Q: What does r²SCAN give for Hf3Ni2PdAl3 [P-62m, #189]?
A: The absorption cross section per unit volume of a small sphere in water from 400 to 700 nm is 12 μm²/μm³ and the absorption cross section per unit volume of a small sphere in water from 700 to 1350 nm is 4.0 μm²/μm³.

Q: What does r²SCAN give for NiAgAu2 [P4/mmm, #123]?
A: The absorption cross section per unit volume of a small sphere in water from 400 to 700 nm is 20 μm²/μm³ and the absorption cross section per unit volume of a small sphere in water from 700 to 1350 nm is 4.0 μm²/μm³.